| crystal | system | functional | remark | result |
|---|---|---|---|---|
| amorphous Al₂O₃ film surface with an areal OH density of 7.2/nm² | reaction O-H* + AsH3 → O-AsH2* + H2 (with that O pulled off the surface in the product's settled form, so that the unit has no bond to the surface), 1.11 nm² cell, gas at 10 Pa | transition-state theory on r2SCAN+rVV10 | this method missed its lab check on sticking probabilities; a lower path may exist; a product has no bond to the surface, and might desorb; includes a surface proton's move; one patch of a glass that a learned potential made; the slab has a lower form | log10 of the net rate per site in s⁻¹, ignoring competing reactions (150 °C) -17.7; log10 of the net rate per site in s⁻¹, ignoring competing reactions (250 °C) -14.3; log10 of the net rate per site in s⁻¹, ignoring competing reactions (350 °C) -11.9; log10 of the net rate per site in s⁻¹, ignoring competing reactions (450 °C) -10.2 |
| clean c-TaN(100), distorted | reaction MoO2Cl2 → MoO2Cl* + Cl* at a full inhibitor layer of (dimethylamino)trimethylsilane (bound by SiMe3(NMe2) → SiC5H14N* + ½ H2; 1.9 per nm²), 1.54 nm² cell, gas at 10 Pa | transition-state theory on rev-vdW-DF2//r2SCAN+rVV10 | not checked against measurements; an unconfirmed saddle; its electronic state is in doubt; the ideal slab's distortion is peculiar to this cell; the product can fall back, so it assumes a further step that takes 1 s; with estimated vibrations | log10 of the net rate per site in s⁻¹, ignoring competing reactions (250 °C) 0.6; log10 of the net rate per site in s⁻¹, ignoring competing reactions (400 °C) 0.6; log10 of the net rate per site in s⁻¹, ignoring competing reactions (550 °C) 0.7 |
| amorphous HfO2 with 6.7 OH per nm² | reaction C3H3N2* + H* → imidazole at a full inhibitor layer of imidazole (bound by imidazole + OH* → C3H3N2* + H2O; 3.3 per nm²), 1.19 nm² cell | transition-state theory on HSE06-D3(BJ)//r2SCAN+rVV10 | r2SCAN+rVV10 missed its lab check on layers' densities and losses; one patch of a glass that a learned potential made; other bonds change too; the loss may only thin the layer | log10 of the net rate per site in s⁻¹, ignoring competing reactions (150 °C) -5.0; log10 of the net rate per site in s⁻¹, ignoring competing reactions (250 °C) -0.6; log10 of the net rate per site in s⁻¹, ignoring competing reactions (350 °C) 2.4; log10 of the net rate per site in s⁻¹, ignoring competing reactions (450 °C) 4.5 |
| clean (100)-oriented TiN surface | reaction Ru(cymene)(chd) → Ru(cymene)* + chd* (Ru(cymene)(chd) = (1,3-cyclohexadiene)(p-cymene)ruthenium) at a full inhibitor layer of aniline (bound by aniline → C6H6N* + ½ H2; 4.5 per nm²), less one molecule per cell,, 1.78 nm² cell, gas at 10 Pa | transition-state theory on rev-vdW-DF2//r2SCAN+rVV10 | not checked against measurements; a structure isn't fully relaxed; from a constrained structure, not a true saddle; its electronic state is in doubt; the final products' energy is unknown; the inhibitors move aside, over an unknown barrier; with estimated vibrations | log10 of the net rate per site in s⁻¹, ignoring competing reactions (150 °C) -61.9; log10 of the net rate per site in s⁻¹, ignoring competing reactions (250 °C) -50.6; log10 of the net rate per site in s⁻¹, ignoring competing reactions (350 °C) -42.8 |
| hydroxylated hexagonal La2O3(0001), with 10.0 OH per nm² | reaction [C4H9S]* + MoO2Cl2 → Cl* + [C4H9S]MoO2Cl at a full inhibitor layer of butanethiol (bound by BuSH + OH* → C4H9S* + H2O; 5.8 per nm²), 1.20 nm² cell, gas at 10 Pa | transition-state theory on optB88-vdW//r2SCAN+rVV10 | not checked against measurements; from a constrained structure, not a true saddle; in the adsorbed product the ligand only bridges to the surface; other bonds change too; the constraint may raise the top; the slab has a lower form; the surface has many forms, and lower ones may exist; with estimated vibrations | log10 of the net rate per site in s⁻¹, ignoring competing reactions (250 °C) -13.1; log10 of the net rate per site in s⁻¹, ignoring competing reactions (400 °C) -10.5; log10 of the net rate per site in s⁻¹, ignoring competing reactions (550 °C) -8.8 |
| clean Cu(110) | reaction [C4H9S]* + HfCl4 → Cl* + [C4H9S]HfCl3 at a full inhibitor layer of butanethiol (bound by BuSH → C4H9S* + ½ H2; 5.6 per nm²), 1.08 nm² cell, gas at 10 Pa | transition-state theory on rev-vdW-DF2//r2SCAN+rVV10 | not checked against measurements; from a constrained structure, not a true saddle; the top may be a constrained point on the way into the layer; with estimated vibrations | log10 of the net rate per site in s⁻¹, ignoring competing reactions (150 °C) -20.8; log10 of the net rate per site in s⁻¹, ignoring competing reactions (250 °C) -16.9; log10 of the net rate per site in s⁻¹, ignoring competing reactions (350 °C) -14.3 |
| amorphous SiO₂ film surface with an areal OH density of 4.1/nm² | reaction O-H* + Mn(iPr-amd)2 → O-Mn(iPr-amd)* + HiPr-amd (Mn(iPr-amd)2 = bis(N,N'-diisopropylacetamidinato)manganese) at a full inhibitor layer of (dimethylamino)trimethylsilane (bound by SiMe3(NMe2) + H* → SiC3H9* + C2H7N; 2.8 per nm²), 1.45 nm² cell, gas at 10 Pa | transition-state theory on r2SCAN+rVV10 | not checked against measurements; a higher saddle may lie on the way; one patch of a glass that a learned potential made; the slab has a lower form; with estimated vibrations | log10 of the net rate per site in s⁻¹, ignoring competing reactions (150 °C) -33.1; log10 of the net rate per site in s⁻¹, ignoring competing reactions (250 °C) -28.1; log10 of the net rate per site in s⁻¹, ignoring competing reactions (350 °C) -24.6 |
| bare W(110) | reaction C4H11OSi* → CH3* + C3H8OSi* at a full inhibitor layer of methoxytrimethylsilane (bound by SiMe3(OMe) → SiC4H11O* + ½ H2; 2.7 per nm²), 1.48 nm² cell | transition-state theory on r2SCAN+rVV10 | this method missed its lab check on layers' densities and losses; other bonds change too; some of the layer's molecules broke further as it was packed; the products may lie far above their lowest places; with estimated vibrations | log10 of the net rate per site in s⁻¹, ignoring competing reactions (150 °C) 0.7; log10 of the net rate per site in s⁻¹, ignoring competing reactions (250 °C) 3.0; log10 of the net rate per site in s⁻¹, ignoring competing reactions (350 °C) 4.7; log10 of the net rate per site in s⁻¹, ignoring competing reactions (450 °C) 5.8 |
| Si(100)-(2×1), with one NH2 and one H on each dimer, and every NH2 on the same side of the row | reaction N-H* + MoCl5 → N-MoCl4* + HCl, 1.18 nm² cell, gas at 10 Pa | transition-state theory on r2SCAN+rVV10 | this method missed its lab check on sticking probabilities; a higher saddle may lie on the way; includes a rearrangement of the surface; other bonds change too; the adsorbed by-product has given its proton to another atom; the adsorbed molecule has a nearly broken bond; the saddle covers only part of the step; the saddle may be that of another motion | log10 of the net rate per site in s⁻¹, ignoring competing reactions (150 °C) -1.6; log10 of the net rate per site in s⁻¹, ignoring competing reactions (250 °C) 1.8; log10 of the net rate per site in s⁻¹, ignoring competing reactions (350 °C) 3.7; log10 of the net rate per site in s⁻¹, ignoring competing reactions (450 °C) 4.0 |
| Ru(0001) with O adatoms occupying 25% of the hcp hollow sites in a (2×2) array | reaction Ru(EtCp)2 → C14H17Ru* + H* (by C-H scission, on the surface's metal atoms; Ru(EtCp)2 = bis(ethylcyclopentadienyl)ruthenium) at a full inhibitor layer of aniline (bound by aniline → C6H6N* + ½ H2; 4.0 per nm²), less one molecule per cell,, 1.76 nm² cell, gas at 10 Pa | transition-state theory on optB88-vdW//r2SCAN+rVV10 | not checked against measurements; assumes that the H is carried off; with estimated vibrations | log10 of the net rate per site in s⁻¹, ignoring competing reactions (150 °C) -1.3; log10 of the net rate per site in s⁻¹, ignoring competing reactions (250 °C) -1.2; log10 of the net rate per site in s⁻¹, ignoring competing reactions (350 °C) -1.1 |
| model Ru native oxide: disordered RuO₂ overlayer on Ru(0001), 3.8 OH per nm² | reaction MoCl5 → MoCl4* + Cl* at a full inhibitor layer of acetylacetone (enol) (bound by Hacac + OH* → C5H7O2* + H2O; 2.5 per nm²), 1.57 nm² cell, gas at 10 Pa | transition-state theory on optB88-vdW//r2SCAN+rVV10 | not checked against measurements; its electronic state is in doubt; one patch of a glass that a learned potential made; the product can fall back, so it assumes a further step that takes 1 s; with estimated vibrations | log10 of the net rate per site in s⁻¹, ignoring competing reactions (250 °C) 3.7; log10 of the net rate per site in s⁻¹, ignoring competing reactions (400 °C) 1.6; log10 of the net rate per site in s⁻¹, ignoring competing reactions (550 °C) -1.3 |
| a-Si₃N₄ slab terminated by NH₂ (4.3 nm⁻²) and NH (4.3 nm⁻²) | reaction [C9H21NO3Si]H* + Hf(NMe2)4 → [C9H21NO3Si]Hf(NMe2)3* + HNMe2 (Hf(NMe2)4 = tetrakis(dimethylamido)hafnium) at a full inhibitor layer of (3-aminopropyl)triethoxysilane (bound by APTES → SiC9H22NO3* + H*; 1.7 per nm²), less one molecule per cell,, 1.16 nm² cell, gas at 10 Pa | transition-state theory on optB88-vdW//r2SCAN+rVV10 | not checked against measurements; its edge-sharing tetrahedra may be unusually reactive; one patch of a glass that a learned potential made; the slab has a lower form; with estimated vibrations | log10 of the net rate per site in s⁻¹, ignoring competing reactions (150 °C) -12.4; log10 of the net rate per site in s⁻¹, ignoring competing reactions (250 °C) -11.6; log10 of the net rate per site in s⁻¹, ignoring competing reactions (350 °C) -11.0 |